DFT results

| Formula | Case | Method | Remark | Result |
|---|---|---|---|---|
| initially bare CoSi2(111), ending in a Si-Co-Si trilayer, after adsorbing 16.4 H per nm² | reaction 1/2 H2(g) → H(surface), 1.10 nm² cell | r²SCAN+rVV10 | not checked against measurements | mean reaction energy between zero coverage and this coverage -0.34 eV; interval-averaged reaction energy (coverage from 12.8/nm² to the current coverage) -0.01 eV |
| initially bare β-Si3N4(10-10) surface after substitution of 3 F for each of 0.8 N atoms per nm² | reaction N(surface) + 3/2 F2(g) → 3 F(surface) + 1/2 N2(g), 1.32 nm² cell | rev-vdW-DF2//r²SCAN+rVV10 | not checked against measurements; a rebuilt layer, which a real surface needn't reach | mean reaction energy between zero coverage and this coverage -15.86 eV |
| 0.9 HCl per nm² adsorbed on hydroxylated wurtzite ZnO(0001) with 5.6 bridging OH per nm² | reaction HCl(g) → HCl(surface, split or whole), 1.08 nm² cell | rev-vdW-DF2//r²SCAN+rVV10 | not checked against measurements; a rebuilt layer, which a real surface needn't reach; the polar slab has an unscreened field | mean reaction energy between zero coverage and this coverage -2.25 eV |
| hydroxylated m-HfO2(001) (7.6 bridging OH/nm²) after adsorption of 3.8 HCl/nm² | reaction HCl(g) → HCl(surface, split or whole), 1.05 nm² cell | HSE06//r²SCAN+rVV10 | not checked against measurements | mean reaction energy between zero coverage and this coverage -1.26 eV; interval-averaged reaction energy (coverage from 1.9/nm² to the current coverage) -1.14 eV |
| Ge(100) slab with H surface coverage of 1.6 atoms per square nanometre, built from the bare p(2×2) surface with buckled dimers | reaction H(g) → H(surface), 1.28 nm² cell | rev-vdW-DF2//r²SCAN+rVV10 | r2SCAN+rVV10 missed its lab check on metals | mean reaction energy between zero coverage and this coverage -2.84 eV |
| restructured hydroxylated hexagonal La2O3(0001) carrying OH, following ligand exchange of 7.5 OH nm⁻² for Br | reaction OH(surface) + 1/2 Br2(g) → Br(surface) + 1/2 O2(g) + 1/2 H2(g), 1.20 nm² cell | rev-vdW-DF2//r²SCAN+rVV10 | not checked against measurements; a rebuilt layer, which a real surface needn't reach | mean reaction energy between zero coverage and this coverage 1.23 eV |
| InP(110) slab, initially bare, with H surface coverage of 5.4 atoms per square nanometre | reaction H(g) → H(surface), 1.47 nm² cell | rev-vdW-DF2//r²SCAN+rVV10 | r2SCAN+rVV10 missed its lab check on metals | mean reaction energy between zero coverage and this coverage -2.60 eV |
| AlN(10-10) slab, initially bare, with F surface coverage of 13.0 atoms per square nanometre | reaction HF(g) → F(surface) + 1/2 H2(g), 0.93 nm² cell | r²SCAN+rVV10 | not checked against measurements; a rebuilt layer, which a real surface needn't reach; not fully relaxed | mean reaction energy between zero coverage and this coverage -1.27 eV |
| bare Pt(111) following oxygen adsorption, 5.0 × 10¹⁴ cm⁻² O added | reaction 1/2 O2(g) → O(surface), 0.80 nm² cell | RPBE//r²SCAN+rVV10 | r2SCAN+rVV10 missed its lab check; r2SCAN+rVV10's magnetism here may be an artefact | mean reaction energy between zero coverage and this coverage -0.63 eV; interval-averaged reaction energy (coverage from 3.7/nm² to the current coverage) -0.10 eV |
| initially clean, siloxane-capped alpha-quartz SiO2(0001) after adsorption of 2.8 × 10¹⁴ HF molecules/cm² | reaction HF(g) → HF(surface, split or whole), 1.44 nm² cell | r²SCAN+rVV10 | not checked against measurements; a rebuilt layer, which a real surface needn't reach | mean reaction energy between zero coverage and this coverage -1.29 eV; interval-averaged reaction energy (coverage from 1.4/nm² to the current coverage) -1.20 eV |
| bare Al(111) following oxygen adsorption, 1.2 × 10¹⁴ cm⁻² O added | reaction O(g) → O(surface), 0.83 nm² cell | r²SCAN+rVV10 | this method missed its lab check | mean reaction energy between zero coverage and this coverage -7.40 eV |
| rearranged clean β-Ga2O3(010) + 2.9 adsorbed HBr per nm² | reaction HBr(g) → HBr(surface, split or whole), 1.37 nm² cell | rev-vdW-DF2//r²SCAN+rVV10 | not checked against measurements | mean reaction energy between zero coverage and this coverage -2.27 eV; interval-averaged reaction energy (coverage from 0.7/nm² to the current coverage) -2.28 eV |